## a free-standing (0001) film of 6 cation layers cut from hexagonal (P-3m1) La2O3, indexed on a 3.9 × 3.9 × 6.1 Å cell, 2×2 cell, bare, doped with 1 Si for La and 1 N for O per 53 Å² cell, dopants in the outermost cation layer
r2SCAN+rVV10 results
remark: not checked against measurements; includes a lasting rearrangement of the host
minimum Si–N distance: 1.73 Å
mean per-bond change in bond vector at large distances from the dopants: 0.03 Å

## substrate-free (100) film of beta-Ga2O3 (C2/m) made up of 6 cationic layers, indexed on a 12.2 × 3.0 × 5.8 Å cell, 2×1 cell, bare, doped with 1 Si for Ga and 1 N for O per 35 Å² cell, dopants in the second cation layer
r2SCAN+rVV10 results
remark: not checked against measurements
minimum Si–N distance: 1.72 Å
mean per-bond change in bond vector at large distances from the dopants: 0.01 Å